the aqueous reaction H2O + Si(OH)3(OS(O)2(OH)) → H2SO4 + Si(OH)4 (undissociated molecules at 1 mol/L in pure water, no explicit solvent) was studied in PBE0-D3(BJ)/SMD//B3LYP-D4 (remark: checked against only a few measurements), where its free-energy change ΔG from reactants to products at 25 °C equals -14.3 kJ mol⁻¹.

the reaction SiBr4* → SiBr3* + Br* on W(110) was studied in harmonic transition-state theory on rev-vdW-DF2 (remark: this method missed its lab check on barriers; it probably has a faster way to split; no saddle, as the path falls straight to the products; a reactant or product has no intact minimum; further bonds break past the saddle), where its log10(k_rev/s⁻¹) at 300 °C, per site at unit coverages equals 9.0.

the elementary step CHCHC* + * → CCHC* + H* on Al₃Ta(110) with Al termination was studied in harmonic transition-state theory on r2SCAN+rVV10//rev-vdW-DF2 (remark: the same calculation in rev-vdW-DF2 missed its lab check on barriers; a much lower path may exist), where its log10 of the rate constant of the forward reaction in s⁻¹ at 200 °C equals -0.4, its log10 of the rate constant of the forward reaction in s⁻¹ at 300 °C equals 2.0, its log10 of the rate constant of the forward reaction in s⁻¹ at 400 °C equals 3.7 and its log10(k_rev/s⁻¹) at 300 °C, per site at unit coverages equals 6.9.

Within ωB97M-V//ωB97X-D3(BJ), SiCl₂⁻ formation by gas-phase elimination of atomic F from SiFCl₂⁻ (remark: not checked against measurements) is found to have a ΔE of dissociation at 0 K of 6.31 eV.

Within r2SCAN+rVV10, benzaldehyde adsorbed on bare α-MoO3(010) (undissociated, 0.77 molecules/nm²) is found to have a shortest nonbonded distance from O of the adsorbed species to Mo of the substrate surface of 3.28 Å and a maximum change in C–C bond length upon adsorption of -0.010 Å.

The reaction O-H* + Ru(EtCp)2 → O-Ru(EtCp)* + EtCpH (Ru(EtCp)2 = bis(ethylcyclopentadienyl)ruthenium) at a full inhibitor layer of acetic acid (bound by AcOH + OH* → C2H3O2* + H2O; 5.7 per nm²), less one molecule per cell, on w-CoO(0001) with a bridging OH density of 5.7 × 10¹⁴ cm⁻² (Co native oxide model) (1.40 nm² supercell) was studied in r2SCAN+rVV10 (remark: not checked against measurements; from a constrained structure, not a true saddle), where its apparent barrier (transition state vs. separated reactants) equals 2.75 eV, its E_a from the adsorbed state equals 3.60 eV and its change in transition-state energy due to the inhibitor (inhibited − uninhibited, most favorable site on each) equals 1.91 eV.

Within PBEsol ΔSCF on r2SCAN+rVV10 geometries, a surface Al atom (bonded to 6 Ru and 4 Al, and to Al of the adsorbate; 0.1 Å below the adsorbate-free surface's top heavy atom) beside intact adsorbed AlMeCl2 on bare (110) face of RuAl (coverage 1.00 × 10¹⁴ cm⁻²) (remark: its lab check passed, but had no case like this; at best metastable, as a reacted form is lower) is found to have an Al 2p3/2 binding energy shift relative to the substrate peak of 0.17 eV.

the exit-channel complex of the gas-phase Si(OCH₃)₃(CH₂CH₂CH₃) + HOSiH₂OSiH₂OH → Si(OCH₃)₂(CH₂CH₂CH₃)(OSiH₂OSiH₂OH) + CH₃OH reaction (singlet; path: proton relay through the neighboring OH; second reactant: a molecular model of a pair of neighbouring silanols; surface modeled: silica) was studied in PBE0-D3(BJ)//ωB97X-D3(BJ) (remark: not checked against measurements), where its relative enthalpy ΔH at 298 K (isolated reactants taken as zero) equals -84.6 kJ mol⁻¹.

Within DFT (r2SCAN), an extra Ag atom in amorphous SiO2 (mean over cells' lowest sites) (remark: not checked against measurements; a learned potential made the glass; an electronic state is unsure; inside a band) is found to have an ε(2+/+) − E_v of -0.88 eV.

Within rev-vdW-DF2, Nb on Mo's site beside N on S's site in free-standing monolayer 2H-MoS2 (remark: not checked against measurements) is found to have a formation energy when neutral (from bcc Nb, N2 gas, bcc Mo and α-S) of 1.14 eV.

the gas-phase dissociation CNMe → CN + CH3 (parent molecule: methyl isocyanide) was studied in B2GP-PLYP-D3(BJ)//ωB97X-D3(BJ) (remark: not checked against measurements), where its bond dissociation energy at 0 K equals 4.31 eV.

Within DFT (r2SCAN), an O atom (neighbours In at 2.10 Å (which has 4 O), In at 2.14 Å (6 O), In at 2.17 Å (5 O), In at 2.52 Å (6 O); 2.51 Å from the defect) at an O vacancy holding one H (charge 0; as H on metal; the missing O was bonded to 3 In; nearest metals In at 1.6 Å, In at 2.1 Å, In at 2.4 Å, In at 3.1 Å and In at 3.8 Å) in amorphous In2O3 (remark: a learned potential made the glass; this form is never the stable one in HSE06) is found to have a s-orbital spin population in the atom's PAW sphere of 0.007 electrons and a p spin population ρ_p inside the atom's PAW sphere of 0.056 electrons.

Within HISS, F-doped amorphous In-Zn-O (one F_O, In:Zn = 1:2) (O site originally coordinated by three Zn (1.92, 1.99, 2.08 Å) and one In (2.10 Å), E_F at the CBM, referenced to ½F₂ and ½O₂) (remark: a learned potential made the glass; not checked against measurements; one site in one model; a lower form of another sort isn't counted) is found to have a defect formation energy E^f[X^q] for q = +1 of -0.61 eV.

atomic H adsorbed on Mo(110) precovered with 1.7 PhEt per nm² (1.75 nm² cell, PhEt: ethylbenzene) was studied in RPBE//rev-vdW-DF2 (remark: the same calculation in rev-vdW-DF2 missed its lab check on clean surfaces; the search may have missed a lower arrangement of the layer), where its formation energy w.r.t. H₂ gas equals -0.55 eV.

A C atom (in a molecule with no bond to the surface; bonded to 2 H and 2 C; one of 2 alike) of intact adsorbed BuPO3H2 on amorphous SiO₂ surface with Si-CH₃ species at an areal density of 4.1 nm⁻² (coverage 0.69 × 10¹⁴ cm⁻²) was studied in HSE06 ΔSCF on r2SCAN+rVV10 geometries (remark: its lab check passed, but had no case like this; one small patch, and a learned potential made the glass), where its C 1s XPS peak position on a binding-energy scale zeroed at the adsorbate-free surface's vacuum level and calibrated with one measured line equals 289.85 eV.

Interstitial N in 4H-SiC (space group P63mc) (4H polytype, charge 0, spin 1/2, about Cs symmetry, nucleus: C with 1 N at 1.37 Å and 2 Si at 1.79 Å, with the most spin) was studied in hybrid DFT (HSE06), where its ¹³C Fermi contact term a equals 64.6 MHz, its dipolar ¹³C hyperfine coupling constant T (A∥ = a_iso + 2T) equals 64.2 MHz, its ∫(ρ↑ − ρ↓) dV over the atom's Voronoi cell equals 0.664 electrons, its s-orbital spin population in the atom's PAW sphere equals 0.021 electrons and its p contribution to the site's PAW-sphere spin magnetisation equals 0.348 electrons.

Within ωB97M-V//ωB97X-D3(BJ), the gas-phase dissociation GeF4(OH2)⁺ (in loosely held pieces) → GeF3(OH2)⁺ + F (remark: not checked against measurements; DFT may falsely share the charge between the ion's pieces) is found to have a ΔE of dissociation at 0 K of 0.99 eV.

the reaction ring-C6* → chain-C6* on Si-terminated C54-TiSi2(111) (chain-C6: a chain of bare carbon atoms, ring-C6: a ring of bare carbon atoms) was studied in harmonic transition-state theory on r2SCAN+rVV10//rev-vdW-DF2 (remark: the same calculation in rev-vdW-DF2 missed its lab check on barriers; the surface itself rearranges), where its log10 of the rate constant of the forward reaction in s⁻¹ at 200 °C equals 2.0, its log10 of the rate constant of the forward reaction in s⁻¹ at 300 °C equals 4.1, its log10 of the rate constant of the forward reaction in s⁻¹ at 400 °C equals 5.5 and its log10 of the reverse rate constant in s⁻¹ at 300 °C equals -4.8.

Pt(CH3)2(CO) adsorbed on Si-terminated PtSi(011) (axes b < a < c) was studied in r2SCAN+rVV10//rev-vdW-DF2 (remark: the same calculation in rev-vdW-DF2 missed its lab check; some starts fell apart, so it may be short-lived), where its formation energy relative to Pt(s), CH₄(g), H₂O(g) and H₂(g) equals 2.96 eV.

Within HSE06 on r2SCAN+rVV10 geometries, antipolar orthorhombic (Pbca) HfO2 with Ca on 3.12% of the cation sites and compensating vacancies on 1.56% of the O sites (clamped to the polar phase's (111) plane at -2% biaxial strain, in its own lowest orientation, one quasi-random Hf31CaO63 cell) (remark: not checked against measurements) is found to have a ΔE vs. polar Pca21 film of -20.6 meV per formula unit.

Within LAK on r2SCAN geometries, a Zn atom (bonded to 4 O at 1.90 to 2.08 Å) in amorphous In-Ga-Zn oxide (In:Ga:Zn = 3:2:1) (defect-free, quenched sample 1) (remark: such values missed their lab check; a learned potential made the glass) is found to have a ⁶⁷Zn C_Q of 21.5 MHz.

A Ga atom (bonded to 4 O; 3.26 Å from the defect) at interstitial H (charge -1; as a hydroxyl; nearest metals Ga at 2.4 Å, Zn at 2.5 Å, Zn at 2.5 Å, Ga at 2.8 Å and In at 3.0 Å) in amorphous mixed oxide of indium, gallium and zinc in the atomic proportions 1:4:1 was studied in DFT (r2SCAN) (remark: not checked against measurements; a learned potential made the glass; it may ionize in a larger cell; metals trap two of the electrons, and in HSE06 such forms are almost never as stable as charge +1; without the cell's charged background, about 0.2 eV higher per unit of positive charge; with the core hole its sign may differ), where its initial-state ΔBE(Ga 1s) vs. the Ga mean in the defect-free film equals 0.17 eV and its Ga 1s binding energy shift in the initial-state approximation, relative to the same atom without the defect equals 0.12 eV.

a regular Hf-O bond near the interface of HfO2/nitrided SiO2 on Si(001) (1.1 Å into the amorphous SiO2 from interface 2, the first interface of SiO2 with HfO2, total charge 0, reaction: Hf-O + H2O → Hf-OH + H-O) was studied in r2SCAN+rVV10 (remark: one path at one site in one model; not checked against measurements), where its activation barrier in the forward direction equals 2.08 eV.

the ionizing collision of an electron with a free GeFCl₃ molecule producing GeCl₃ + F⁺ + 2e was studied in CCSD(T)//ωB97X-D3(BJ) (remark: not checked against measurements), where its 0 K thermochemical threshold energy equals 22.54 eV.

A C atom (in C3H9Si; bonded to 3 H and Si; one of 3 alike) of reacted SiMe3Cl (split into C3H9Si (on O) and Cl (on In)) on amorphous InGaZnO4 with 6.9 OH per nm² (coverage 0.86 per nm²) was studied in r2SCAN ΔSCF on r2SCAN+rVV10 geometries (remark: not checked against measurements; one small patch, and a learned potential made the glass; the surface is metastable, as it has a lower form; other products may be lower), where its C 1s core-level shift with respect to C bound to 3 H and Si in gaseous trimethylchlorosilane equals -0.75 eV, its initial-state part of the C 1s shift (relative to C bonded to 3 H and Si in gaseous SiMe3Cl) equals 0.04 eV and its final-state (screening) part of the C 1s shift (relative to C bonded to 3 H and Si in gaseous SiMe3Cl) equals -0.79 eV.

Within HSE06 on r2SCAN+rVV10 geometries, Hf₀.₅Zr₀.₅O₂ in the monoclinic P21/c phase (polar-phase (111) in-plane lattice, ε_∥ = +3%, this phase in its lowest-energy epitaxial orientation, single quasirandom Hf₁₆Zr₁₆O₆₄ supercell) (remark: not checked against measurements) is found to have a HOMO energy relative to the polar Pca2_1 film, anion-aligned of -0.17 eV and a lowest unoccupied level relative to that of the polar Pca21 film, aligned at the anions of -0.18 eV.

Within HSE06-D3(BJ)//r2SCAN+rVV10, the reaction O-H* + Ru(C6H6)(chd) → O-Ru(C6H6)(chd·H)* (Ru(C6H6)(chd) = (benzene)(1,3-cyclohexadiene)ruthenium) on Cu₂O(100) with bridging OH at an areal density of 5.6/nm², standing in for copper's native oxide (1.43 nm² supercell) (remark: r2SCAN+rVV10 missed its lab check on barriers; a lower path may exist) is found to have an E_a from the adsorbed state of 1.70 eV and an apparent barrier (transition state vs. separated reactants) of 0.63 eV.

Ni(PF₃)₂* on Si-terminated NiSi₂(111) was studied in rev-vdW-DF2, where its net Bader charge of the adsorbate equals -0.18 e, its ΔΦ_ads at an area of 1.15 nm² per adsorbate equals 0.35 eV and its highest harmonic vibrational frequency of the adsorbate equals 844 cm-1.

Within transition-state theory on HSE06-D3(BJ)//r2SCAN+rVV10 with a ωB97M-V cluster correction, the etch step (*Si)GeI3 → *SiI + GeI2(g) (GeI2 leaving) on H-terminated Si(111) (one H per surface Si atom) (1.15 nm² surface cell) (remark: r2SCAN+rVV10 missed its lab check on barriers) is found to have a log₁₀ k at 25 °C (barrier crossing, k in s⁻¹) of -6.2, a log₁₀ k at 250 °C (barrier crossing, k in s⁻¹) of 1.9 and a log₁₀ k at 600 °C (barrier crossing, k in s⁻¹) of 6.3.

Within detailed balance with unit sticking on optB88-vdW//rev-vdW-DF2, BH₂N(C(CH₃)(NCH₃))(CH₃)(ad) on the ruthenium (10-11) crystal face (remark: the same calculation in rev-vdW-DF2 missed its lab check on binding energies) is found to have a log10 k_des (s⁻¹) at 200 °C of -17.9, a log10 k_des (s⁻¹) at 300 °C of -11.2 and a log10 k_des (s⁻¹) at 400 °C of -6.5.

Within LAK on r2SCAN+rVV10 geometries, niobium-doped 2H-WSe₂ (P63/mmc) at a doping level of 6.7×10²⁰ atoms/cm³ (4.17% W-site substitution) (bulk layered material, ordered neutral dopants, lattice constants fixed at pristine r2SCAN+rVV10 values, SOC neglected) (remark: the same calculation in HSE06 missed its lab check) is found to have a rigid-band c-axis hole optical mass of the dopant-free host at the same carrier concentration of 1.14 m0 and an optical effective mass perpendicular to the c axis of the undoped host in the rigid-band approximation at the same hole concentration of 0.730 m0.

Within DFT (r2SCAN), an O vacancy near the interface of amorphous Al2O3 on amorphous In3GaZn2O8 (1.3 Å into the amorphous Al2O3 from interface 1, total charge +1, reaction: H in the O vacancy → the vacancy + H on a nearby anion) (remark: one path at one site in one model; an end point may not be fully relaxed; the reactants have a lower arrangement; not checked against measurements) is found to have an activation barrier in the forward direction of 1.39 eV and a reaction energy, ΔE of 0.29 eV.